Calculated properties

HSE06 run on Sr3Mo2Se7 (I4/mmm) finished: density of states within about 0.4 eV of the Fermi level = 0.283 states/eV per atom, spin polarisation near the Fermi level = 60.65 %, largest spin moment on one atom = 1.705 μB
rSCAN run on TaSnSi6C4Ge4 (Amm2, No. 38) finished: density of states within about 0.4 eV of the Fermi level = 0.279 states/eV per atom
GGA-PBEsol run on Hf4CuAg3Ge8 (I-42m) finished: density of states within about 0.4 eV of the Fermi level = 0.366 states/eV per atom
r²SCAN+D3(BJ) run on Nb2Re2S5Te3 (P3m1, No. 156), +1% biaxial strain in the (0001) plane finished: density of states within about 0.4 eV of the Fermi level = 0.734 states/eV per atom, energy relative to the unstrained cell = 1.784 meV/atom, mean in-plane stress, positive in tension = 1.259 GPa
r²SCAN run on Fe7Co2Al3 (Cm, No. 8) finished: density of states within about 0.4 eV of the Fermi level = 0.669 states/eV per atom, spin polarisation near the Fermi level = -48.06 %, largest spin moment on one atom = 2.627 μB
HISS run on CoRh6Pt (P4/mmm) finished: density of states within about 0.4 eV of the Fermi level = 0.631 states/eV per atom, spin polarisation near the Fermi level = -6.73 %, largest spin moment on one atom = 2.612 μB
HSE06 run on CoAg (R-3m), spins ferromagnetic (remark: doubtful: the cells may be in different spin or electronic states, so their differences needn't come from the stated change) finished: density of states within about 0.4 eV of the Fermi level = 0.475 states/eV per atom, largest spin moment on one atom = 2.217 μB
optB88-vdW run on MoCoGe (Pnma, No. 62), at 6 GPa finished: density of states within about 0.4 eV of the Fermi level = 0.890 states/eV per atom
GGA-PBEsol run on Ag10AlCd (C2/m, No. 12), -0.75% biaxial strain in the (010) plane finished: density of states within about 0.4 eV of the Fermi level = 0.275 states/eV per atom, energy relative to the unstrained cell = 0.974 meV/atom, mean in-plane stress, positive in tension = -1.253 GPa
vdW-DF2 run on MgFePd6 (Cmcm) finished: density of states within about 0.4 eV of the Fermi level = 0.940 states/eV per atom, spin polarisation near the Fermi level = -25.62 %, largest spin moment on one atom = 3.109 μB
PBEsol+SOC run on Sc2MnZn (Cmmm), spins parallel finished: density of states within about 0.4 eV of the Fermi level = 1.103 states/eV per atom, largest spin moment on one atom = 1.934 μB, largest orbital moment on one atom, in size = 0.025 μB
r²SCAN+SOC run on Li2CaY3S6 (C2/m, No. 12) finished: density of states within about 0.4 eV of the Fermi level = 0.227 states/eV per atom
MS0 run on ZrCo2Al (Fm-3m) finished: density of states within about 0.4 eV of the Fermi level = 0.428 states/eV per atom, spin polarisation near the Fermi level = 50.41 %, largest spin moment on one atom = 0.823 μB
GGA-PBEsol run on Rh4AuMg3 (P4/mmm, No. 123) finished: density of states within about 0.4 eV of the Fermi level = 0.864 states/eV per atom
GGA-PBEsol run on Ga4B3N6Sb (R3m) finished: density of states within about 0.4 eV of the Fermi level = 0.115 states/eV per atom
LAK run on Hf4NbWN6 (Amm2) finished: density of states within about 0.4 eV of the Fermi level = 0.296 states/eV per atom
MS1 run on Sc4AsTeSe3 (P1, No. 1), P1 order finished: density of states within about 0.4 eV of the Fermi level = 0.333 states/eV per atom
r²SCAN-L run on Ba4TiRuO8 (Cmmm, No. 65), on the lattice of Sr4TiRuO8 finished: density of states within about 0.4 eV of the Fermi level = 0.216 states/eV per atom, spin polarisation near the Fermi level = -96.17 %, largest spin moment on one atom = 1.326 μB
GGA-PBEsol run on ZrMoSi2C4 (P3m1, No. 156), P3m1 order with 20% unlike pairs (remark: doubtful: the average over energy may be far from the value at the Fermi level itself, and can even change the other way) finished: density of states within about 0.4 eV of the Fermi level = 0.351 states/eV per atom
r²SCAN run on AuCu5Sn6 (C2/m, No. 12), +2.25% shear strain between [001] and [010] finished: density of states within about 0.4 eV of the Fermi level = 0.332 states/eV per atom
r²SCAN run on MnCuCo4Sn2 (P4/mmm, No. 123), +1.5% biaxial strain in the (001) plane, other dimensions held (remark: doubtful: it relaxed to a cell whose proportions differ from the given one's by over 8%) finished: density of states within about 0.4 eV of the Fermi level = 0.664 states/eV per atom, spin polarisation near the Fermi level = -34.66 %, largest spin moment on one atom = 3.601 μB, energy relative to the unstrained cell = 5.794 meV/atom, mean in-plane stress, positive in tension = 4.399 GPa
AM05 run on ordered Ta2.5Nb1.5N3 (C2/m, No. 12) finished: density of states within about 0.4 eV of the Fermi level = 0.355 states/eV per atom
revTPSS run on W3ZrS7Te (P3m1, No. 156) (remark: doubtful: the average over energy may be far from the value at the Fermi level itself, and can even change the other way) finished: density of states within about 0.4 eV of the Fermi level = 0.159 states/eV per atom
r²SCAN+rVV10 run on VW3Se8 (Pmm2, No. 25), -0.5% biaxial strain in the (010) plane finished: density of states within about 0.4 eV of the Fermi level = 0.284 states/eV per atom